formula  symmetry  theory  remark  largest on-site spin moment [μ_B]
Bi2 O12 Pb7 V1  C2  PBE+U  -  0.970
Mn1 Ni1 O2  Fd-3m  PW91  not the ground state  4.225